First-principles data

a-Te33.33O66.67, O vacancy | HSE (remark: this method missed its lab check; a learned potential made the glass) | trap level σ over sites (vertical transition +1 → +2, energies from E_v): 0.65 eV | trap level σ over sites (vertical transition +1 → 0, energies from E_v): 0.55 eV | trap level σ over sites (vertical transition 0 → +1, energies from E_v): 0.19 eV | trap level σ over sites (vertical transition -1 → 0, energies from E_v): 0.46 eV | trap level σ over sites (vertical transition -1 → -2, energies from E_v): 0.45 eV | trap level σ over sites (vertical transition -2 → -1, energies from E_v): 0.32 eV